Computed values

r2SCAN meta-GGA run on Cu₂SiY [Cmcm], spin polarisation off finished: energy of formation = -0.39 eV/atom
r2SCAN meta-GGA run on CaLa₂Se₆Zr [Pnnm] finished: volume = 25.9 Å³/atom
r2SCAN meta-GGA run on CuNiPd₃Se₄ [P2₁] finished: volume = 18.2 Å³/atom
derived from the RPA on formation and cohesion (on r2SCAN's orbitals) run on MoP₂Ru₃ [Pmc2₁] finished: formation energy per P atom by the RPA = -1.49 eV
r2SCAN meta-GGA run on BGaMo [P6̄m2] finished: density = 7.63 g/cm³, cohesive energy = 5.22 eV/atom, states at Fermi level = 0.379 per eV per atom
r2SCAN+U run on Co₃O₈Zn₂ [P6₃mc] finished: density = 5.69 g/cm³, energy above competing phases = 112 meV/atom
r2SCAN+U run on F₄MnNi [I4₁md] finished: largest altermagnetic splitting = 0.16 eV, mean altermagnetic splitting = 0.052 eV, lead of the best altermagnetic order over the best other = 7.6 meV per magnetic atom
r2SCAN meta-GGA run on F₆NbZn [P6₃/mmc] finished: net moment = 0.00 μB/atom
HSE06 hybrid DFT run on AsCdK₄Sb [R3m] finished: calculated band gap = 1.25 eV
r2SCAN meta-GGA run on MoO₆ScSr₃ [R3̄c] finished: shear modulus = 64 GPa, Young's modulus = 161 GPa
r2SCAN meta-GGA run on AgSnF5·H2O [Pc] finished: electronic permittivity by r2SCAN = 2.36
r2SCAN meta-GGA run on Ge₂Ru₃V(001) surface [P4/nmm] finished: work function = 4.69 eV